Formula  Case  Theory  Nearest-neighbor Rh-O distance (charge state +3) [Å]  Rh dopant offset from the lattice site at q = +3 [Å]  Nearest-neighbor Rh-O distance (charge state +2) [Å]  Rh dopant offset from the lattice site at q = +2 [Å]  Nearest-neighbor Rh-O distance (charge state +1) [Å]  Rh dopant offset from the lattice site at q = +1 [Å]
sapphire (aluminum oxide)  $\mathrm{Rh_{Al}}$ center  DFT-r2SCAN  1.89  0.08  1.92  0.07  1.95  0.05